Compound; Space group; Method; Result
B₂AsP; P4̄m2; GGA-PBEsol; "vt (polycrystal) 5.839 km/s; Debye temperature from elastic wave velocities 821.2 K"
Mg₂NH; R3̄m; AFQMC; energy of cohesion 3.226 eV/atom
BAl₃Sb₄; R3m; r²SCAN; "mass density 4.496 g/cc; mean distance to the closest neighbouring atom 2.527 angstrom; cell length a 4.212 angstrom; unit-cell edge length c 41.74 angstrom; mean B-site bond distance (CN = 4) 2.469 angstrom"
BaHBr₂; P2/m; r²SCAN+D4; static k value 7.8